formula  symmetry  case  method  remark  result
GaN  -  defect pair of a F interstitial and a Li substitutional on Ga, net spin 1 μB at charge 0 and 0 μB at charge -1  DD-r2SCAN  the same atoms are lower as another defect; such values missed their lab check  vertical PL energy, conduction band electron captured by the defect at q = 0 1.56 eV; Franck-Condon photoionization energy for electron release from charge -1 3.09 eV; E$_{em}$^vert (h⁺ capture, initial q = -1) 0.60 eV; E$_{opt}$ (vertical), hole photoionization to the valence band from charge 0 2.13 eV
monoclinic HfO$_2$  P2$_1$/c, No. 14  defect pair of a H interstitial and a Ta substitutional on Hf, net spin 0 μB at charge +2 and 1 μB at charge +1, in a metastable form at charge +1  DD-r2SCAN  one charge is never the lowest (negative U); the pair isn't bound at some charges; such values missed their lab check  vertical PL energy, conduction band electron captured by the defect at q = +2 0.90 eV; Franck-Condon photoionization energy for electron release from charge +1 2.77 eV
2H-MoS$_2$  P6$_3$/mmc, No. 194  S vacancy defect, net spin 0 μB at charge 0 and 1 μB at charge -1  HSE06 hybrid DFT  may be a broken-symmetry spin state; such energies were too low in their lab check  vertical PL energy, conduction band electron captured by the defect at q = 0 0.51 eV; Franck-Condon photoionization energy for electron release from charge -1 0.69 eV; E$_{em}$^vert (h⁺ capture, initial q = -1) 0.65 eV; E$_{opt}$ (vertical), hole photoionization to the valence band from charge 0 0.83 eV
alpha-Al$_2$O$_3$  -  W interstitial, net spin 0 μB at charge +4 and 1 μB at charge +3  r2SCAN meta-GGA  the same atoms are lower as another defect; one charge is never the lowest (negative U); the spin is unsure; it has rearranged away from the named sites; such energies were too low in their lab check  vertical PL energy, conduction band electron captured by the defect at q = +4 3.57 eV; Franck-Condon photoionization energy for electron release from charge +3 5.82 eV; E$_{em}$^vert (h⁺ capture, initial q = +3) 1.33 eV; E$_{opt}$ (vertical), hole photoionization to the valence band from charge +4 3.58 eV
rutile TiO$_2$  P4$_2$/mnm, No. 136  Cr substitutional on Ti, net spin 0 μB at charge +2 and 1 μB at charge +1  DD-r2SCAN  a lower electronic state was found; depends on the cell's size; such values missed their lab check  vertical PL energy, conduction band electron captured by the defect at q = +2 1.86 eV
zinc-blende InP  F-43m  Ti on In's site, net spin 0 μB at charge +1 and 1 μB at charge 0  DD-r2SCAN  such values missed their lab check  vertical PL energy, conduction band electron captured by the defect at q = +1 0.57 eV; Franck-Condon photoionization energy for electron release from charge 0 0.94 eV; E$_{em}$^vert (h⁺ capture, initial q = 0) 0.54 eV; E$_{opt}$ (vertical), hole photoionization to the valence band from charge +1 0.91 eV
c-BN  -  interstitial B, net spin 1 μB at charge +2 and 0 μB at charge +1  HISS  one charge is never the lowest (negative U); such values missed their lab check  vertical PL energy, conduction band electron captured by the defect at q = +2 2.10 eV; Franck-Condon photoionization energy for electron release from charge +1 6.46 eV; E$_{em}$^vert (h⁺ capture, initial q = +1) 0.19 eV; E$_{opt}$ (vertical), hole photoionization to the valence band from charge +2 4.56 eV
cubic Y$_2$O$_3$  -  Mn substitutional on Y, on the Y site with 6 O neighbours at a mean 2.28 Å, net spin 4 μB at charge 0 and 5 μB at charge -1  DD-r2SCAN  such values missed their lab check  vertical PL energy, conduction band electron captured by the defect at q = 0 1.70 eV; Franck-Condon photoionization energy for electron release from charge -1 5.33 eV
β-Ga$_2$O$_3$  -  defect pair of a Ga vacancy defect and a F substitutional on O, on the Ga site with 4 O neighbours at a mean 1.84 Å and the O site with 3 Ga neighbours at a mean 1.91 Å, net spin 1 μB at charge -1 and 0 μB at charge -2, in a metastable form at charge -2  DD-r2SCAN  the host also self-traps holes; such values missed their lab check  E$_{em}$^vert (h⁺ capture, initial q = -2) 1.74 eV; E$_{opt}$ (vertical), hole photoionization to the valence band from charge -1 4.46 eV
C-type Sc$_2$O$_3$  -  N substitutional on O, net spin 1 μB at charge +4 and 2 μB at charge +3, in a metastable form at charge +3  r2SCAN meta-GGA  it has rearranged away from the named sites; one charge is never the lowest (negative U); a lower electronic state was found; such energies were too low in their lab check  vertical PL energy, conduction band electron captured by the defect at q = +4 0.82 eV; Franck-Condon photoionization energy for electron release from charge +3 2.94 eV; E$_{em}$^vert (h⁺ capture, initial q = +3) 1.50 eV; E$_{opt}$ (vertical), hole photoionization to the valence band from charge +4 3.61 eV
hexagonal La$_2$O$_3$  P$\bar{3}$m1, No. 164  C substitutional on O, net spin 2 μB at charge 0 and 1 μB at charge -1  r2SCAN meta-GGA  the host also self-traps holes; such energies were too low in their lab check  E$_{em}$^vert (h⁺ capture, initial q = -1) 1.61 eV; E$_{opt}$ (vertical), hole photoionization to the valence band from charge 0 3.00 eV
CdTe  -  Mo substitutional on Cd, net spin 3 μB at charge +1 and 4 μB at charge 0  DD-r2SCAN  such values missed their lab check  vertical PL energy, conduction band electron captured by the defect at q = +1 0.49 eV; Franck-Condon photoionization energy for electron release from charge 0 1.11 eV; E$_{em}$^vert (h⁺ capture, initial q = 0) 0.69 eV; E$_{opt}$ (vertical), hole photoionization to the valence band from charge +1 1.31 eV